DFT results

r²SCAN+SOC gives K2Cd3O4 [C2/c] a r2SCAN+SOC band gap of 1.24 eV.
r2SCAN gives TlSn2(PO4)3 [R-3c] a Tl 6s electron count per atom (filled states) of 2.0, a Tl 6s-band center vs. VBM (occupied states) of -1.65 eV, a Tl 6p electron count per atom (filled states) of 0.4, a Tl 6p-band center vs. VBM (occupied states) of -2.82 eV, a Sn 5s electron count per atom (filled states) of 0.6 and a Sn 5s-band center vs. VBM (occupied states) of -8.64 eV.
HSE06 gives BaMn3Fe3O11 [Cmcm] a maximum absolute local magnetic moment on Fe (atomic-sphere integration) of 4.00 Bohr magnetons and a maximum absolute local magnetic moment on Mn (atomic-sphere integration) of 3.29 Bohr magnetons.
r2SCAN gives Ta2Fe [I4/mmm] a width of the hyperbolic region of 0.00 eV and an average imaginary part of the interband relative permittivity (800–2500 nm) of 38.
r2SCAN gives Sc6CO5 [C2/m] a stiffness matrix element C44 of 137 GPa, a stiffness matrix element C55 of 138 GPa, a stiffness matrix element C66 of 124 GPa, a stiffness matrix element C15 of -17.7 GPa, a stiffness matrix element C25 of 16.2 GPa and a stiffness matrix element C35 of 0.9 GPa.
r2SCAN predicts that delta-Mg(BH4)2 has an energy separation between the two highest valence bands of 0.00 eV.
r2SCAN gives YMg2Ni9 [R-3m] a bulk modulus K of 148 GPa.
r²SCAN shifted to the HSE06 gap gives Sr3V2O8 [R-3m] a real part of the refractive index at 589 nm with the electric field perpendicular to c of 1.98 and a refractive index along the c axis at 589 nm of 2.01.
r2SCAN predicts that Ti2Mn2CoIrSi2 [P-4m2] has an Ir 5d electron count per atom (filled states) of 8.0, an Ir 5d-band center vs. VBM (occupied states) of -4.30 eV, a Si 3p electron count per atom (filled states) of 3.1 and a Si 3p-band center vs. VBM (occupied states) of -4.76 eV.
r2SCAN predicts that TiCrAlC [P63mc] has a magnitude of the Cr quadrupole coupling constant of 3.22 MHz, a highest Cr NQR frequency of 1.76 MHz, a principal EFG component Vzz at the Al site of -3.87 ×10²¹ V/m², a quadrupole asymmetry parameter for aluminum of 0.10, a magnitude of the Al quadrupole coupling constant of 13.7 MHz and a highest Al NQR frequency of 4.10 MHz.
r2SCAN predicts that Zr4InAlC2 [P-6m2] has a small-sphere absorption in water over the 400–700 nm range of 15 μm²/μm³ and a small-sphere absorption in water over the 700–1350 nm range of 5.8 μm²/μm³.
r2SCAN gives LaAg2Zn3 [P6/mmm] a small-sphere absorption in water over the 400–700 nm range of 26 μm²/μm³ and a small-sphere absorption in water over the 700–1350 nm range of 5.3 μm²/μm³.